{"compound": "4H-SiC", "space_group": "P63mc", "system": "W on C's site, 4H polytype, hexagonal (h) C site, charge +2, W relaxed off the site, like an interstitial beside a vacancy", "method": "PBEsol", "remark": "from a small supercell, whose images affect the defect strongly", "on-site force constant of W (softest direction) [eV/Å²]": 22.2, "on-site force constant of W (intermediate direction) [eV/Å²]": 37.8, "on-site force constant of W (stiffest direction) [eV/Å²]": 39.5}
{"compound": "BN", "space_group": "F-43m", "system": "interstitial W, neutral", "method": "PBEsol", "remark": "from a small supercell, whose images affect the defect strongly", "on-site force constant of W (softest direction) [eV/Å²]": 68.5, "on-site force constant of W (intermediate direction) [eV/Å²]": 72.6, "on-site force constant of W (stiffest direction) [eV/Å²]": 81.5}